{"formula": "GeSi3O8", "sg": "Cmmm", "case": "(100) surface, 9.1 Å film", "xc": "PBEsol+D3(BJ)", "E_vac − E_VBM [eV]": 7.72}
{"formula": "HfSiC2(11-20) surface", "sg": "R3m", "case": "t_film = 9.8 Å", "xc": "HSE06@PBE", "E_vac − E_VBM [eV]": 4.14}
{"formula": "MgBeO2(11-20) surface", "sg": "P3m1", "case": "t_film = 7.5 Å", "xc": "HSE06@PBE", "E_vac − E_VBM [eV]": 6.66}
{"formula": "K4PtPd(11-20) surface", "sg": "R-3m", "case": "t_film = 8.0 Å", "xc": "HSE06@PBE", "E_vac − E_VBM [eV]": 3.31}
{"formula": "InGa3C3", "sg": "P-6m2", "case": "(11-20) surface, 3.4 Å film", "xc": "WC", "E_vac − E_VBM [eV]": 4.52}
{"formula": "TaPO5", "case": "(100) thin film, slab thickness of about 10 Å, indexed in the ordered cell, O atoms nearest the surface replaced with Se", "xc": "DFT (PBEsol)", "E_vac − E_VBM [eV]": 5.55}
{"formula": "orthorhombic distrontium silicide(010) surface", "case": "t_film = 10.3 Å", "xc": "HSEsol", "E_vac − E_VBM [eV]": 2.75}
{"formula": "cadmium germanium arsenide", "case": "(110) thin film, slab thickness of about 8 Å, indexed in the ordered cell, As atoms nearest the surface replaced with Bi", "xc": "revPBE", "E_vac − E_VBM [eV]": 4.29}
{"formula": "CdSnTe3", "sg": "R3m", "case": "(11-20) surface, 8.8 Å film", "xc": "PBE+D3(BJ)", "E_vac − E_VBM [eV]": 4.80}
{"formula": "Sc4YN5(100) surface", "sg": "C2/m", "case": "t_film = 14.1 Å", "xc": "DFT (r2SCAN)", "E_vac − E_VBM [eV]": 3.89}
{"formula": "Mg2SiSe6S", "sg": "R3", "case": "two-dimensional crystal, 1 layer thick", "xc": "hybrid DFT (HSE06)", "remark": "doubtful", "E_vac − E_VBM [eV]": 6.28}
{"formula": "HfZr2Se6", "case": "S incorporated on the Se sublattice (SSe) in a sheet, site fraction 1/24", "xc": "DFT (PBEsol)", "E_vac − E_VBM [eV]": 5.53}